DFT results

Compound, Space group, System, Theory, Density of states N(E) averaged over approximately E_F ± 0.2 eV [states/eV per atom]
LaPdAuIn, R3m, "(11-20) face, d_slab = 9.4 Å", HSE, 0.456
SrMgAgAl2, Imm2, "(010) face, d_slab = 6.8 Å", AM05, 0.671
VMo, -, "(001)-oriented slab, thickness ≈ 12 Å, indexed as {100} in the underlying cubic cell, W substituted for the outermost Mo", r²SCAN, 1.190
LaPt2ZnSi, P4/nmm, "(100) surface, 4.2 Å film", rev-vdW-DF2, 0.556